With HSE06, we obtain for Al_Si in 4H-SiC (most favourable atomic arrangement for each defect charge) (remark: not checked against measurements) a relaxation volume (charge 0) of 3.6 Å³, a slope of the formation energy with tensile biaxial strain in the (001) plane (charge 0) of -63 meV/%, a slope of the formation energy with tensile strain under uniaxial stress along [100] (charge 0, minimum over orientations) of -72 meV/% and a slope of the formation energy with tensile strain under uniaxial stress along [100] (charge 0, maximum over orientations) of -1 meV/%.

With r2SCAN, we obtain for Ar_i in monoclinic HfO2 (space group P21/c) (minimum-energy geometry along the jump path) (remark: not checked against measurements) a relaxation volume (charge 0) of 13.1 Å³.

With DD-r2SCAN, we obtain for an Al_Si-Ga_Si pair in diamond cubic Si (most favourable atomic arrangement for each defect charge) a relaxation volume (charge 0) of 9.9 Å³, a slope of the formation energy with tensile biaxial strain in the (001) plane (charge 0) of -78 meV/%, a slope of the formation energy with tensile strain under uniaxial stress along [110] (charge 0, minimum over orientations) of -81 meV/% and a slope of the formation energy with tensile strain under uniaxial stress along [110] (charge 0, maximum over orientations) of 9 meV/%.

With r2SCAN, we obtain for an O_i-O_i pair in beta-Si3N4 (most favourable atomic arrangement for each defect charge) (remark: not checked against measurements) a relaxation volume (charge 0) of 12.8 Å³, a slope of the formation energy with tensile biaxial strain in the (001) plane (charge 0) of -278 meV/%, a slope of the formation energy with tensile strain under uniaxial stress along [100] (charge 0, minimum over orientations) of -124 meV/% and a slope of the formation energy with tensile strain under uniaxial stress along [100] (charge 0, maximum over orientations) of -16 meV/%.

Calculations on a C_O-F_O pair in monoclinic ZrO2 (space group P21/c) (most favourable atomic arrangement for each defect charge) with HSE06 (remark: not checked against measurements) yield a relaxation volume (charge -1, Fermi level at the valence band top) of 6.4 Å³, a relaxation volume (charge -1, Fermi level at the conduction band bottom) of 7.0 Å³, a slope of the formation energy with tensile biaxial strain in the (001) plane (charge -1, Fermi level at the valence band top) of -139 meV/% and a slope of the formation energy with tensile strain under uniaxial stress along [100] (charge -1, Fermi level at the valence band top) of -92 meV/%.

With DD-r2SCAN, we obtain for a C_Al-O_i pair in α-Al2O3 (space group R-3c) (most favourable atomic arrangement for each defect charge) (remark: not checked against measurements) a relaxation volume (charge +1, Fermi level at the valence band top) of 9.0 Å³, a relaxation volume (charge +1, Fermi level at the conduction band bottom) of 17.0 Å³, a slope of the formation energy with tensile biaxial strain in the (001) plane (charge +1, Fermi level at the valence band top) of -268 meV/%, a slope of the formation energy with tensile strain under uniaxial stress along [100] (charge +1, Fermi level at the valence band top, minimum over orientations) of -131 meV/% and a slope of the formation energy with tensile strain under uniaxial stress along [100] (charge +1, Fermi level at the valence band top, maximum over orientations) of -72 meV/%.

With DD-r2SCAN, we obtain for a Mg_Ga-V_N pair in wurtzite GaN (most favourable atomic arrangement for each defect charge) (remark: not checked against measurements) a relaxation volume (charge +2, Fermi level at the valence band top) of 11.9 Å³, a relaxation volume (charge +2, Fermi level at the conduction band bottom) of 24.0 Å³, a slope of the formation energy with tensile biaxial strain in the (001) plane (charge +2, Fermi level at the valence band top) of -311 meV/%, a slope of the formation energy with tensile strain under uniaxial stress along [100] (charge +2, Fermi level at the valence band top, minimum over orientations) of -120 meV/% and a slope of the formation energy with tensile strain under uniaxial stress along [100] (charge +2, Fermi level at the valence band top, maximum over orientations) of -97 meV/%.